Computed values

When the reaction Cl* + H* → HCl(g) (recombinative desorption) at the two atoms of one dimer (Si-Cl and Si-H) on otherwise H-covered Si(001)-2×1, with one As atom just under the site (2.36 nm² cell) is calculated with transition-state theory on rev-vdW-DF2//r2SCAN+rVV10 (remark: r2SCAN+rVV10 missed its lab check on barriers), the log10 of the rate constant in s⁻¹ at 400 °C is -0.4, the log10 of the rate constant in s⁻¹ at 600 °C is 2.9, the log10 of the rate constant in s⁻¹ at 800 °C is 4.9 and the log10 of the rate constant in s⁻¹ at 1000 °C is 6.3.

When gaseous SnMeBr2⁻ (singlet, anion of: dibromo(methyl)tin) is calculated with ωB97X-D3(BJ), the net atomic charge of tin in the Hirshfeld scheme is 0.08 e, the Hirshfeld charge of the methyl ligand is -0.28 e and the Hirshfeld atomic charge of each Br is -0.40 e.

When BO* dissociation to B* and O* on the Al-terminated Al3Ta(110) surface is calculated with RPBE//rev-vdW-DF2, the activation energy from the adsorbed reactant is 1.57 eV.

We ran r2SCAN molecular dynamics on a recoiling N atom in Si3N4 (silicon nitride) (β phase of Si3N4, site on a 3-fold axis coordinated by 3 Si, 182 atoms, T = 0 K, one 14.3 eV knock-on event directed about 3° from [-1010] and at 50° to a bond vector from the site, aimed 1.3 Å wide of the Si atom 1.1 Å ahead) and found that its recoil atom displacement after 2.43 fs is 0.34 Å, its recoil atom displacement after 4.18 fs is 0.55 Å, its recoil atom displacement after 5.13 fs is 0.66 Å, its recoil atom displacement after 8.36 fs is 0.98 Å, its recoil atom displacement after 12.24 fs is 1.29 Å and its recoil atom displacement after 17.06 fs is 1.61 Å.